{"compound": "Rh3Ni2Fe", "space_group": "Cmmm, #65", "method": "DFT-r2SCAN", "Fe 3d orbital occupancy per atom": 6.5, "occupied Fe 3d band centre relative to E_F [eV]": -3.40, "Ni 3d orbital occupancy per atom": 8.7, "occupied Ni 3d band centre relative to E_F [eV]": -2.19, "Rh 4d orbital occupancy per atom": 8.3, "occupied Rh 4d band centre relative to E_F [eV]": -2.84}
{"compound": "Pt4Pd4Mn", "space_group": "I4/mmm, #139", "method": "DFT-r2SCAN", "Mn 3d orbital occupancy per atom": 5.5, "occupied Mn 3d band centre relative to E_F [eV]": -2.71, "Pd 4d orbital occupancy per atom": 9.3, "occupied Pd 4d band centre relative to E_F [eV]": -2.77, "Pt 5d orbital occupancy per atom": 9.0, "occupied Pt 5d band centre relative to E_F [eV]": -3.11}